According to DFT (r2SCAN), Cr2 Mo1 Ru1 (space group R-3m) (on the lattice of Cr2MoFe) has a density of states within about 0.4 eV of the Fermi level of 1.362 states/eV per atom and a highest zone-centre vibration of the computed cell of 258.6 cm⁻¹. According to DFT (LDA), In1 Sb1 Se2 Te1 (space group Cm) has a density of states within about 0.4 eV of the Fermi level of 0.095 states/eV per atom. According to BEEF-vdW, ordered Ba0.5Sr0.5ZnIn (space group Cm) has a density of states within about 0.4 eV of the Fermi level of 0.611 states/eV per atom and an energy of mixing from BaZnIn and SrZnIn in the C2/m structure of 5.086 meV/atom. According to HISS, Se4 Ta1 V5 (space group Cmmm) has a density of states within about 0.4 eV of the Fermi level of 0.497 states/eV per atom. At the DFT (r2SCAN) level, Bi3 Co1 Mn3 Ru5 (space group Imm2) shows a density of states within about 0.4 eV of the Fermi level of 0.492 states/eV per atom, a spin polarisation near the Fermi level of 65.44 %, a highest zone-centre vibration of the computed cell of 220.5 cm⁻¹, a largest spin moment on one atom of 3.909 μB and an energy of mixing from MnRu2Bi and MnCo2Bi in the Fm-3m structure of 0.569 meV/atom. According to DFT (PBEsol), Fe1 Nb3 V2 (space group P2/m) has a density of states within about 0.4 eV of the Fermi level of 1.092 states/eV per atom and a highest zone-centre vibration of the computed cell of 274.1 cm⁻¹. According to HISS+SOC, C1 Ge5 Pb1 Si1 (space group Pmm2) has a density of states within about 0.4 eV of the Fermi level of 0.054 states/eV per atom and an energy of mixing from PbGe5Si2 and PbGe5C2 in the Pmm2 structure of 56.28 meV/atom. At the SG4 level, RuW3O8 (space group Immm) shows a density of states within about 0.4 eV of the Fermi level of 0.414 states/eV per atom. According to hybrid DFT (HSE06), EuLaZnIn (space group Imm2) has a density of states within about 0.4 eV of the Fermi level of 0.554 states/eV per atom, a spin polarisation near the Fermi level of 17.35 % and a largest spin moment on one atom of 7.022 μB. According to DFT (PBEsol), Ba2 Cu1 O3 (space group Immm) has a density of states within about 0.4 eV of the Fermi level of 0.133 states/eV per atom and a highest zone-centre vibration of the computed cell of 470.7 cm⁻¹. At the DFT (r2SCAN) level, Co2 Fe2 Ni3 Pt1 (space group Fmmm) shows a density of states within about 0.4 eV of the Fermi level of 0.576 states/eV per atom, a spin polarisation near the Fermi level of -51.47 %, a shear modulus (Hill average) of 94.44 GPa, a Young's modulus (Hill average) of 246.3 GPa, a highest zone-centre vibration of the computed cell of 297.5 cm⁻¹ and a largest spin moment on one atom of 3.129 μB. According to DFT (PBEsol), Fe1 Ge2 Mo5 (space group P-4m2) (remark: doubtful: two programs disagree under PBEsol) has a density of states within about 0.4 eV of the Fermi level of 0.680 states/eV per atom. At the MS-PBEl level, C1 Co2 La1 Ni1 (space group P4/mmm) shows a density of states within about 0.4 eV of the Fermi level of 0.706 states/eV per atom. At the DFT (PBEsol) level, ordered Ba0.25Sr0.75NiSi (space group I4mm) (at 3 GPa) shows a density of states within about 0.4 eV of the Fermi level of 0.694 states/eV per atom. At the DFT (PBEsol) level, Co1 Ga5 La1 Ni1 (space group Imm2) shows a density of states within about 0.4 eV of the Fermi level of 0.425 states/eV per atom, a shear modulus (Hill average) of 52.69 GPa, a Young's modulus (Hill average) of 134.7 GPa, a highest zone-centre vibration of the computed cell of 331.2 cm⁻¹, an energy of mixing from LaCo2Ga5 and LaNi2Ga5 in the Immm structure of -4.063 meV/atom and a Poisson's ratio (Hill average) of 0.278. At the DFT (PBEsol) level, CoPd (space group P4/mmm) (remark: not the ground state) shows a density of states within about 0.4 eV of the Fermi level of 1.962 states/eV per atom, a highest zone-centre vibration of the computed cell of 236.9 cm⁻¹ and a largest spin moment on one atom of 1.745 μB. Measurements on CoPd (phase not stated) find an ordered moment of 1.97 μB (for Co, neutron diffraction). At the DFT (r2SCAN) level, Be3 Fe1 (space group P4/mmm) (remark: not the ground state) shows a density of states within about 0.4 eV of the Fermi level of 0.343 states/eV per atom and a largest spin moment on one atom of 1.698 μB. According to mBEEF, Co3 Ni1 Ta2 (space group R-3m) has a density of states within about 0.4 eV of the Fermi level of 1.133 states/eV per atom. At the hybrid DFT (HSE06) level, Ga1 Pt5 (space group P2/m) shows a density of states within about 0.4 eV of the Fermi level of 0.610 states/eV per atom. According to r2SCAN+SOC, Ga3 Li2 Ru1 (space group R-3m) has a density of states within about 0.4 eV of the Fermi level of 0.303 states/eV per atom. At the optPBE-vdW level, Hf2 Sb1 (space group Fmmm) shows a density of states within about 0.4 eV of the Fermi level of 0.686 states/eV per atom. According to PBEsol+SOC, ordered Sn0.4Ge0.3Si0.3 (space group R3m) has a density of states within about 0.4 eV of the Fermi level of 0.158 states/eV per atom. According to optPBE-vdW, ordered OsAl0.5In0.5O4 (space group P-1) has a density of states within about 0.4 eV of the Fermi level of 0.529 states/eV per atom, a spin polarisation near the Fermi level of -7.50 %, a largest spin moment on one atom of 0.886 μB and an energy of mixing from OsAlO4 and OsInO4 in the P21/c structure of 19.20 meV/atom. At the BEEF-vdW level, Cd1 K2 Ni1 S4 Sr1 (space group Cm) shows a density of states within about 0.4 eV of the Fermi level of 0.348 states/eV per atom, a spin polarisation near the Fermi level of -66.50 % and a largest spin moment on one atom of 1.197 μB. According to DFT (r2SCAN), Co1 Ru3 (space group P4/mmm) has a density of states within about 0.4 eV of the Fermi level of 1.208 states/eV per atom and a highest zone-centre vibration of the computed cell of 245.5 cm⁻¹. At the HSEsol level, La2 Pt1 Si3 (space group C2) shows a density of states within about 0.4 eV of the Fermi level of 0.356 states/eV per atom. At the hybrid DFT (HSE06) level, C6 V5 Zr1 (space group P4/mmm) (on the lattice of ZrTi5C6) shows a density of states within about 0.4 eV of the Fermi level of 0.477 states/eV per atom. According to HSEsol, Au6 Nb2 Pb3 Ta1 (space group Cmmm) has a density of states within about 0.4 eV of the Fermi level of 0.473 states/eV per atom. At the DFT (LDA) level, Pb1 Pt1 Se1 (space group Pca21) shows a density of states within about 0.4 eV of the Fermi level of 0.236 states/eV per atom. According to revTPSS, L12 Pt3Sn (space group Pm-3m) has a density of states within about 0.4 eV of the Fermi level of 0.340 states/eV per atom. At the DFT (r2SCAN) level, As2 Ni1 Pd1 Zn2 (space group P-4m2) shows a density of states within about 0.4 eV of the Fermi level of 0.308 states/eV per atom and a highest zone-centre vibration of the computed cell of 234.0 cm⁻¹. At the r2SCAN+rVV10 level, Ga1 Hf3 Rh6 Zn2 (space group Immm) (at 15 GPa) shows a density of states within about 0.4 eV of the Fermi level of 0.387 states/eV per atom.